At the PET-OMat-S (machine-learned potential) level, CrAu8 (space group I4/mmm) shows a Voigt–Reuss–Hill shear modulus of 19.00 GPa, a VRH-averaged elastic modulus E of 54.26 GPa, a second-order elastic constant C11 of 154.2 GPa, a second-order elastic constant C12 of 104.5 GPa, a second-order elastic constant C13 of 118.3 GPa and a second-order elastic constant C33 of 139.1 GPa.
At the GAM level, Pb_Al in Al₂ZnNi₃ (space group #123) (1 in 8) shows a substitution energy E_sub of 2.8 eV.